Calculated properties

Within r2SCAN+D3(BJ), ordered Sn0.5Si0.5STe (P2_1, #4) (remark: doubtful: two programs disagree under rev-vdW-DF2) is found to have a c-axis length of 7.424 Å.
A substitutional oxygen impurity at the nitrogen site (ON) in Zr3InN2 (zirconium indium nitride) (P6_3/mmc, #194) (1-in-12 replacement) was studied in r2SCAN, where its ΔE_sub equals -1.5 eV.
Neutral indium on the selenium site (InSe) (site 2 of 3) in a sheet of ordered InTe0.25Se0.375S0.375 (supercell of 32 atoms) was studied in HSE06 (remark: doubtful: the run may have ended in a false, metastable or unconverged electronic or spin state), where its workfunction equals 4.4 eV.
a (1 0 1)-oriented intermetallic TiAu4 surface (I4/m, #87) (16.9 Å thick layer) was studied in HSE06 (remark: doubtful: it includes the strain energy of another functional's geometry), where its surface formation energy equals 1.6 J m-2.
Within r2SCAN, the (10-10) surface of CsNiI3 (P63/mmc) (13.7 Å film) (remark: not the ground state) is found to have a surface formation energy of 0.1 J m-2.
Within LDA, the (0 0 1) facet of CaNi4Si6 (calcium nickel silicide) (I-42m, #121) (8.4 Å thick layer) (remark: doubtful) is found to have a mean density of states in a window of roughly ±0.2 eV centred on E_F of 0.445 states/eV per atom.
The (001) surface of Mn4Al3 (I4/mmm) (10.4 Å film) was studied in HSE06 (remark: doubtful: it includes the strain energy of another functional's geometry), where its surface formation energy equals 1.3 J m-2.
Within PBEsol, Sc3Au2Al3Zn (Cm) is found to have a volume per atom of 18 Å^3/atom.
Within r2SCAN, BaPd2Sb2 (barium palladium antimonide) (P4/nmm, #129) is found to have a mean density of states in a window of roughly ±0.2 eV centred on E_F of 0.509 states/eV per atom.
Within r2SCAN+SOC, intermetallic LuRhSn (P31m, #157) is found to have a mean density of states in a window of roughly ±0.4 eV centred on E_F of 0.519 states/eV per atom.
The (010) surface of Cu2HgSiSSe3 (Cm) (4.0 Å film) was studied in PBEsol, where its CBM depth below vacuum equals 4.5 eV.
Within r2SCAN, a (1 0 0)-oriented Cs2TeCl4Br2 surface (I4/mmm, #139) (7.5 Å thick layer) is found to have a CBM depth below vacuum of 3.7 eV.